Computed values

With DFT (r2SCAN), we obtain for Ag6Zn6Sn (Immm, orthorhombic) a CIELAB lightness L* of 90, a redness (a*) of 0.00, a yellowness (b*) of 0.00 and a C*_ab of 0.00.